Task: estimate the r2SCAN result for the a-ZrO₂–crystalline NbTi interface, with 7 O/nm² at the interface (remark: a learned potential made the glass).
Answer: Φ_m of the separated electrode 4.249 eV and work per unit area to separate the interface without relaxation 2.837 J m⁻²